Simulation summary

Q: What does r2SCAN give for a neutral C interstitial in Ti4CuSe8 in I-4m2 (26-atom cell, from the pure elements)?
A: The defect formation energy is 2.5 eV.

Task: estimate the mTASK result for hexagonal sodium diselenide in P6_3/mmc.
Answer: effective mass of electrons 0.51 m_e

Q: What does r2SCAN give for rhombohedral Ge3C in R-3m?
A: The cell parameter a is 3.641 Å, the lattice constant c is 36.13 Å, the calculated density is 5.522 g/cc, the mean distance to the closest neighbouring atom is 2.124 Å and the minimum nearest-neighbour distance is 1.990 Å.

Q: What does r2SCAN give for a (100) slab of orthorhombic calcium tin sulfide (Ca2SnS4) in Pbam (d_slab = 10.6 Å)?
A: The surface formation energy is 0.9 J/m².

Q: What does HSE06 give for the (11-20) surface of ZrAuIn in P63mc (4.6 Å film)?
A: The work function Φ is 4.4 eV.

Q: What does r²SCAN+D3(BJ) give for neutral interstitial oxygen in orthorhombic BiSbSe3 in Pmn2_1 (40-atom host supercell)?
A: The maximum displacement of a host atom from its unrelaxed position is 0.497 Å.

Q: What does LDA give for a (001)-oriented monoclinic niobium dioxide surface in P2_1/c (d_slab = 5.1 Å)?
A: The electron affinity χ is 4.5 eV.

Q: What does r2SCAN give for BaSrAu2Sn2 in Imm2 (remark: doubtful: it includes the strain energy of another functional's geometry)?
A: The ΔHf is -0.7 eV per atom.